Calculated properties

tetragonal Sr2Sn2Bi [P4/mbm] by r²SCAN+rVV10 → interband imaginary permittivity ε″ at 0.5 eV 18, interband imaginary permittivity ε″ at 0.75 eV 17, interband imaginary permittivity ε″ at 1 eV 22, interband imaginary permittivity ε″ at 1.25 eV 29, interband imaginary permittivity ε″ at 1.5 eV 32, interband imaginary permittivity ε″ at 2 eV 20
In6GaSn [P-1] by r2SCAN → interband imaginary permittivity ε″ at 0.5 eV 98, interband imaginary permittivity ε″ at 0.75 eV 36, interband imaginary permittivity ε″ at 1 eV 27, interband imaginary permittivity ε″ at 1.25 eV 24, interband imaginary permittivity ε″ at 1.5 eV 34, interband imaginary permittivity ε″ at 2 eV 25